| formula | symmetry | method | electrons per atom (filled shells, N 2p) | band centre from the valence band top (filled shells, N 2p) [eV] | electrons per atom (filled shells, Br 4p) | band centre from the valence band top (filled shells, Br 4p) [eV] |
|---|---|---|---|---|---|---|
| C15H9BrN2O | P-1 | r²SCAN+rVV10 | 3.5 | -3.45 | 5.0 | -2.34 |